First-principles data

crystal, symmetry, system, experiment, theory, result
MgSiO3 post-perovskite, Cmcm, -1% biaxial strain in the (001) plane, "unstrained MgSiO3 (enstatite, Pbca): band gap 8.8 eV (300 K, normal-incidence specular reflectance)", SCAN+rVV10, calculated min. direct gap 6.171 eV
Ta5Mn4Fe, P4/mmm, -, -, LDA, magnetic moment 0.05 μB/atom